{"compound": "monoclinic Al4Ga2As2PSb3", "space_group": "#6", "system": "substitutional Sn impurity at the Ga site (next to 1 As, 1 P and 2 Sb), 1 in every 4 substituted", "method": "GGA-PBEsol", "remark": "doubtful", "substitution energy [eV]": 0.98}
{"compound": "rhombohedral boron subarsenide (B6As)", "space_group": "#166", "system": "substitutional Se impurity at the As site, 1 in every 4 substituted", "method": "r²SCAN", "remark": "doubtful: it includes the strain energy of another functional's geometry", "substitution energy [eV]": 1.62}
{"compound": "rhombohedral TiSi4C5", "space_group": "#160", "system": "substitutional Sb impurity at the Si site (site 2 of 4), 1 in every 16 substituted", "method": "r²SCAN", "substitution energy [eV]": 3.54}
{"compound": "trigonal Al2NbTi3C2", "space_group": "#156", "system": "substitutional N impurity at the C site (next to 3 Nb and 3 Ti), 1 in every 8 substituted", "method": "SevenNet-l3i5 (machine-learned potential)", "substitution energy [eV]": -1.19}
{"compound": "triclinic Ge3Si", "space_group": "#1", "system": "substitutional Al impurity at the Ge site (site 1 of 9), 1 in every 27 substituted", "method": "GGA-PBEsol", "substitution energy [eV]": 0.45}
{"compound": "tetragonal dizirconium silicide (Zr2Si)", "space_group": "#140", "system": "substitutional Ge impurity at the Si site, 1 in every 8 substituted", "method": "PET-OMat-S (machine-learned potential)", "substitution energy [eV]": 0.18}
{"compound": "triclinic GaAlIn2Sb3As", "space_group": "#1", "system": "substitutional Sn impurity at the In site (next to 1 As and 3 Sb), 1 in every 8 substituted", "method": "GGA-PBEsol", "remark": "doubtful", "substitution energy [eV]": 0.58}
{"compound": "hexagonal VSSe", "space_group": "#186", "system": "substitutional P impurity at the S site, 1 in every 8 substituted", "method": "PBE+D3(BJ)", "substitution energy [eV]": 1.42}
{"compound": "tetragonal cadmium dichloride (CdCl2)", "space_group": "#115", "system": "substitutional Cu impurity at the Cd site, 1 in every 8 substituted", "method": "r2SCAN+D3(BJ)", "substitution energy [eV]": 2.19}
{"compound": "trigonal ScGe2SbTe5", "space_group": "#156", "system": "substitutional Mg impurity at the Sc site, 1 in every 4 substituted", "method": "PET-OMat-S (machine-learned potential)", "remark": "doubtful: it includes the strain energy of another functional's geometry", "substitution energy [eV]": 1.52}
{"compound": "GeSi2", "space_group": "P-3m1", "system": "Ga substituting for Ge, under +1% of biaxial strain in the (0001) plane ({111} on the underlying cubic axes), 1 in 8", "method": "SevenNet-0 (machine-learned potential)", "substitution energy [eV]": 0.15}
{"compound": "hexagonal MoTaS2Se2", "space_group": "#187", "system": "substitutional Cl impurity at the S site, 1 in every 8 substituted", "method": "r2SCAN+D3(BJ)", "substitution energy [eV]": -0.64}
{"compound": "Au2P3", "space_group": "C2/m", "system": "C substituting for P (3-fold site), 1 in 18", "method": "PET-OMat-S (machine-learned potential)", "substitution energy [eV]": 1.59}
{"compound": "tetragonal lithium aluminide (LiAl)", "space_group": "#141", "system": "substitutional Au impurity at the Li site, biaxial ε∥ = -0.75% on (001), doping level 1/16", "method": "rev-vdW-DF2", "remark": "doubtful: it includes the strain energy of another functional's geometry", "substitution energy [eV]": -0.29}
{"compound": "MgSnO2", "space_group": "Pm", "system": "In substituting for Mg (site 2 of 3), 1 in 6", "method": "r2SCAN+D3(BJ)", "substitution energy [eV]": 3.55}
{"compound": "orthorhombic aluminium tetraoxycarbide (Al4CO4)", "space_group": "#36", "system": "substitutional F impurity at the O site (site 3 of 3), 1 in every 16 substituted", "method": "GGA-PBEsol", "substitution energy [eV]": 2.83}